monoclinic HfO2 [P21/c], Sc on Hf's site next to Ta on Hf's site, charge -1, spin 1/2, about C1 symmetry, nucleus: Sc with 7 O at 2.06 to 2.34 Å, part of the defect, 3.25 Å from the atom with the most spin by r2SCAN on HSE06 geometries (remark: transition-metal guests' couplings missed their lab check) → a_iso(⁴⁵Sc) 3.66 MHz, axial ⁴⁵Sc HFC parameter b (A_∥ = A_iso + 2b) 0.46 MHz
GaN, Sc_Ga–Mn_Ga pair, charge 0, spin 2, about Cs symmetry, nucleus: Sc with 4 N at 2.05 to 2.09 Å, part of the defect, 3.17 Å from the atom with the most spin by r2SCAN on HSE06 geometries (remark: transition-metal guests' couplings missed their lab check) → a_iso(⁴⁵Sc) 0.95 MHz, axial ⁴⁵Sc HFC parameter b (A_∥ = A_iso + 2b) 0.53 MHz
AlN, Sc_Al–Ca_Al pair, charge 0, spin 1/2, about C1 symmetry, nucleus: Sc with 5 N at 2.01 to 2.88 Å, part of the defect, 4.0 Å from the atom with the most spin by DD-PBE0 on HSE06 geometries (remark: transition-metal guests' couplings missed their lab check) → a_iso(⁴⁵Sc) -0.52 MHz, axial ⁴⁵Sc HFC parameter b (A_∥ = A_iso + 2b) 0.28 MHz